{"formula": "Sc4SnN2S", "sg": "P-6m2", "xc": "vdW-DF2", "mean atomic volume [Å3/atom]": 17}